formula, space group, functional, remark, enthalpy of formation [eV/atom], experimental value
Y4AlSiNO8, P2_1/c, hybrid DFT (HSE06), -, -3.32, -
WSnS2Se2, P-3m1, r2SCAN-L, doubtful: it includes the strain energy of another functional's geometry, -0.36, -
Ti3PbO, Cmcm, AM05, doubtful: it includes the strain energy of another functional's geometry, -1.14, -
ZrV2S4, Cm, DFT (PBEsol), -, -1.24, -
C10H12N2O8Te2, P-1, r2SCAN+D3(BJ), -, -0.29, -
NbAuMg, P6_3/mmc, SCAN, -, -0.29, -
ScSb3Se6, R-3m, MACE-MPA-0 (machine-learned potential), doubtful: it includes the strain energy of another functional's geometry, -0.60, -
seleninyl fluoride, Pca2_1, SevenNet-0+D3(BJ) (machine-learned potential), -, -1.40, -
chalcopyrite cadmium germanium phosphide, -, rSCAN, doubtful: it includes the strain energy of another functional's geometry, -0.17, formation enthalpy -97.2 kJ/mol
Zr2CoAu3, P4mm, MACE-MPA-0 (machine-learned potential), -, -0.45, -
Ba2AgAuIn, Pmmm, DFT (PBEsol), -, -0.48, -
Mn2IrCo2PdGa2, P-4m2, PET-OMat-S (machine-learned potential), -, -0.31, -